DFT results

Compound & Case & Theory & Remark & Quadrupole coupling C_Q of ⁷¹Ga [MHz] & Field-gradient asymmetry η \\
\hline
amorphous-phase InGaZnO₄ & Ga atom (bonded to 5 O; 2.67 Å from the defect) at interstitial H (charge -1; as a hydroxyl; nearest metals Zn at 2.3 Å, Ga at 2.3 Å, In at 2.6 Å, Ga at 2.7 Å and Ga at 3.2 Å) & r²SCAN & such values missed their lab check; a learned potential made the glass; it may ionize in a larger cell; metals trap two of the electrons, and in HSE06 such forms are almost never as stable as charge +1; includes a lasting rearrangement of the glass & 21.9 & 0.26 \\